DFT-PBEsol run on α-quartz SiO2 in P3_221 finished: E − E(P212121) = 1.42 meV/atom